Computed values

According to r2SCAN, Fe0.85Co0.05B0.1 metallic glass (remark: a learned potential made the glass) has a mass density of 7.560 g cm⁻³, a ⟨CN⟩ of 12.4, a mean bond length ⟨d⟩ of 2.526 Å and a formation energy of 0.0833 eV per atom.
At the r²SCAN with HSE06's shift level, a-Ga0.2Ge0.25As0.06Se0.49 (remark: a learned potential made the glass; this method failed a lab check: Tauc gap, between like materials) shows a calculated Tauc gap energy E_T of 1.09 eV.
According to r²SCAN with HSE06's shift, a-Ti0.42Nb0.32Bi0.26O2.03 (remark: a learned potential made the glass) has a calculated Tauc gap energy E_T of 3.79 eV and a refractive index n at λ = 633 nm of 2.370.
According to r²SCAN+rVV10, amorphous Zr50Ti28Pb22 oxide (remark: a learned potential made the glass) has a mass density of 5.793 g cm⁻³, a Young's modulus (Y) of 88.7 GPa, an average cation coordination number of 5.97, a mean bond length ⟨d⟩ of 2.155 Å and a formation energy of -3.16 eV per atom.
At the r²SCAN with HSE06's shift level, amorphous Ge21Sb15Te45Se19 (remark: a learned potential made the glass; this method failed a lab check: Tauc gap, between like materials) shows a calculated Tauc gap energy E_T of 0.777 eV.
At the r²SCAN with HSE06's shift level, amorphous Si50K30Ge20 oxide (remark: a learned potential made the glass) shows a calculated Tauc gap energy E_T of 5.35 eV and a refractive index n at λ = 633 nm of 1.505.
At the r²SCAN with HSE06's shift level, a-Si0.11Te0.39S0.5 (remark: a learned potential made the glass) shows a refractive index n at λ = 1550 nm of 3.283.
At the a learned potential level, a-Mg0.5Al0.31Si0.19O1.345 shows a mass density of 2.803 g cm⁻³, an atomic density of 83.55 atoms/nm³ and an average cation coordination number of 4.493.
At the r²SCAN with HSE06's shift level, a-Si0.58Al0.3Zr0.12O1.85 (remark: a learned potential made the glass) shows a calculated Tauc gap energy E_T of 5.70 eV and a refractive index n at λ = 633 nm of 1.569.
At the r2SCAN level, amorphous Mg59Al35Ti6 oxide (remark: a learned potential made the glass) shows a formation energy of -2.937 eV per atom.
At the r²SCAN with HSE06's shift level, amorphous Zn50Si20W20Ge10 oxide (remark: a learned potential made the glass) shows a calculated Tauc gap energy E_T of 4.31 eV and a refractive index n at λ = 633 nm of 1.816.
According to r²SCAN with HSE06's shift, amorphous Al32B31Si25Zr12 oxide (remark: a learned potential made the glass) has a calculated Tauc gap energy E_T of 6.01 eV and a refractive index n at λ = 633 nm of 1.593.